Calculated properties

compound  space group  case  functional  remark  theoretical E$_{g}$ [eV]
rhombohedral Cu$_{2}$MoBr$_{6}$  R-3, No. 148  atomically thin sheet, 1 layer  HSE06+D3(BJ)  doubtful  0.4